Computed values

Task: estimate the SCAN result for Li₁₂Ta₃BiO₁₆ (R3m) (remark: doubtful: it includes the strain energy of another functional's geometry).
Answer: alloy formation enthalpy from the I4̄3m parent compounds Li₃BiO₄ and Li₃TaO₄ 0.864 meV per atom